DFT results

We ran PBE+D3 on hcp elemental erbium and found that its elastic constant C33 is 94.3 GPa, its elastic constant C44 is 30.2 GPa and its elastic constant C66 is 30.9 GPa. Measurements on it find a C33 of 84.45 GPa (hcp, 300 K) and a C44 of 27.4 GPa (hexagonal, single crystal, 298 K).
When α-quartz-type gallium(III) arsenate is calculated with vdW-DF3-opt2, the lattice constant a is 4.973 Å and the lattice constant c is 11.494 Å. In experiments on it, a = 5 Å (low quartz type).
We ran vdW-DF3-opt2 on cobalt diphosphide (P2$_1$/c) and found that its energy of formation is -0.61 eV per atom.
When hexagonal close-packed technetium is calculated with DFT-PBEsol, the elastic constant C33 is 596 GPa, the elastic constant C44 is 137 GPa and the elastic constant C66 is 140 GPa.